Computed values

α-cristobalite SiO<sub>2</sub>(101) slab with 4.9 single Si–OH groups per square nanometer of surface, reaction O-TaCl4* + H2 → O-TaHCl3* + HCl (co-reactant's ligand exchange; following O-H* + TaCl5 → O-TaCl4* + HCl; the grafted Ta is bonded to one O and one OH of the surface), cell area 1.63 nm² / HSE06-D3(BJ)//r2SCAN+rVV10 (remark: not checked against measurements) / adsorption energy before reaction (negative if bound) -0.12 eV / reaction energy (from the separated reactants to the separated products) 1.17 eV / reaction energy (from the separated reactants to the separated products, at the best site found) 1.10 eV / reaction energy (from the separated reactants to the adsorbed products, before desorption) 0.88 eV / desorption energy of the gaseous product 0.30 eV